Crystal  Space group  Case  Method  Remark  Result
o-hafnia  Pca2₁  V_O-V_Hf pair, charge -1, spin 1/2, on the O site with 3 Hf at a mean 2.10 Å, about C1 symmetry, nucleus: O with 3 Hf at 2.09 to 2.10 Å, 2.71 Å from the atom with the most spin  HSE06 hybrid DFT  this charge is never the stable one; the electron may be partly the host's own  net p spin on the atom (in its PAW sphere) 0.017 electrons
hexagonal Ti₂AlN  P6₃/mmc  ruthenium diffusing by the vacancy mechanism, replacing aluminum, with an aluminum-site vacancy as its partner  r2SCAN meta-GGA  this method missed its lab check  activation energy of diffusion at a fixed vacancy concentration 0.87 eV